Ru(0001), with a quarter layer of O in hcp hollows (2×2), surface Ru atom (bonded to 9 Ru, and to O of the adsorbate; 1.2 Å below the adsorbate-free surface's top heavy atom; one of 2 alike) beside reacted MoO2Cl2 (split into ClMoO2 (on O and Ru) and Cl (on Ru)), coverage 0.99 per nm²
functional: PBEsol ΔSCF on r2SCAN+rVV10 geometries
remark: its lab check passed, but had no case like this; other products may be lower
core-level Ru 3d5/2 binding energy (from the Fermi level, calibrated to one measured line): 279.94 eV
core-level Ru 3d5/2 binding-energy shift (relative to the substrate's own line): -0.05 eV